Calculated properties

Formula  Space group  Case  Method  Remark  ²⁹Si a_iso [MHz]  Anisotropic ²⁹Si hyperfine constant b (A∥ = a + 2b) [MHz]
c-Si  -  substitutional W atom, charge -1, spin 1/2, about D2d symmetry, nucleus: Si with 4 Si at 2.35 to 2.36 Å, 3.87 Å from the atom with the most spin, mean of 4 alike  DD-PBE0 on HSE06 geometries  the isotropic part lacks core polarization  -44.6  -2.29
α-quartz GeO2  -  complex formed by a Si-for-Ge substitution and an Y-for-Ge substitution, charge 0, spin 1/2, about C1 symmetry, nucleus: Si with 4 O at 1.58 to 1.64 Å, part of the defect, 3.66 Å from the atom with the most spin  PBEsol on HSE06 geometries  a lower, rearranged state exists; the isotropic part lacks core polarization  1.87  -0.26
4H-SiC  P63mc  As on Si's site next to B on C's site, 4H polytype, charge +1, spin 1/2, on the quasi-cubic site of C and the quasi-cubic site of Si, about C1 symmetry, nucleus: Si with 4 C at 1.88 to 1.90 Å, 4.75 Å from the atom with the most spin  DD-PBE0 on HSE06 geometries  probably depends on the cell's size; rough, as it's sensitive to the k-mesh; the isotropic part lacks core polarization  9.46  -3.07
zinc blende Si0.5Ge0.5  No. 216  Nb-for-Si substitution, an ordered alloy, charge 0, spin 1/2, about D2d symmetry, nucleus: Si with 4 Ge at 2.39 to 2.40 Å, 3.97 Å from the atom with the most spin, mean of 8 alike  DD-PBE0 on HSE06 geometries  the isotropic part lacks core polarization  -29.7  -1.12
hafnon (HfSiO4)  -  complex formed by a F-for-O substitution and a P-for-Si substitution, charge +1, spin 1/2, about Cs symmetry, nucleus: Si with 4 O at 1.62 to 1.65 Å, 2.71 Å from the atom with the most spin  HSE06 hybrid DFT  this charge is never the stable one; the isotropic part lacks core polarization  16.9  -1.03
sinoite (Si2N2O)  -  complex formed by a B-for-Si substitution and a N antisite on the O site, charge -1, spin 1/2, about C1 symmetry, nucleus: Si with 1 O at 1.63 Å and 3 N at 1.70 to 1.75 Å, 3.93 Å from the atom with the most spin  HSE06 hybrid DFT  the isotropic part lacks core polarization  -7.58  -0.90
β-Si3N4  No. 176  complex formed by a Ge-for-Si substitution and a Hf-for-Si substitution, charge -1, spin 1/2, about C1 symmetry, nucleus: Si with 4 N at 1.65 to 1.75 Å, 3.06 Å from the atom with the most spin  r²SCAN on HSE06 geometries  this charge is never the stable one; the isotropic part lacks core polarization  -63.6  -3.01
monoclinic ZrO2  -  complex formed by an Al-for-Zr substitution and a Si-for-Zr substitution, charge 0, spin 1/2, about C1 symmetry, nucleus: Si with 4 O at 1.64 to 1.66 Å, part of the defect, 2.89 Å from the atom with the most spin  PBEsol on HSE06 geometries  a lower, rearranged state exists; the isotropic part lacks core polarization  16.7  -0.61
hexagonal La2O3  No. 164  complex formed by a Si-for-La substitution and a Zr-for-La substitution, charge +1, spin 1/2, about Cs symmetry, nucleus: Si with 4 O at 1.64 to 1.70 Å, 1 Zr at 3.09 Å and 2 La at 3.23 Å, part of the defect, 3.09 Å from the atom with the most spin  PBEsol on HSE06 geometries  this charge is never the stable one; the isotropic part lacks core polarization  -42.3  -0.38
monoclinic Ga2O3  -  complex formed by a Ca-for-Ga substitution and a Si-for-Ga substitution, charge +1, spin 1/2, on the Ga site with 4 O at a mean 1.84 Å and the Ga site with 6 O at a mean 2.00 Å, about C1 symmetry, nucleus: Si with 4 O at 1.62 to 1.66 Å, part of the defect, 4.82 Å from the atom with the most spin  r²SCAN on HSE06 geometries  the isotropic part lacks core polarization  0.10  -0.11
h-BN  P63/mmc  B on N's site next to Si on B's site, at the measured lattice, charge 0, spin 1/2, about Cs symmetry, nucleus: Si with 2 N at 1.66 Å and 1 B at 1.76 Å, part of the defect, 1.76 Å from the atom with the most spin  HSE06 hybrid DFT  the isotropic part lacks core polarization  -11.2  -19.4
alpha-quartz SiO2  No. 154  complex formed by a C-for-Si substitution and a Zr-for-Si substitution, charge +1, spin 1/2, about C1 symmetry, nucleus: Si with 4 O at 1.61 to 1.62 Å, 3.91 Å from the atom with the most spin  r²SCAN on HSE06 geometries  the isotropic part lacks core polarization  1.63  -0.24